Calculated properties

With rev-vdW-DF2, we obtain for an isolated Zr adatom on clean β-Mo2N(001) a distance to the nearest N atom (at its lowest site) of 2.03 Å, a height above the clean surface's outermost atom (at its lowest site) of 1.65 Å, a Bader charge (at its lowest site) of 0.84 e and a magnitude of its Hirshfeld spin moment (at its lowest site) of 0.00 μB.